Calculated properties

## Pb1 Se1 Te1 Zn1 (space group P3m1, trigonal)
DFT-PBE results
theoretical smallest direct gap: 0.935 eV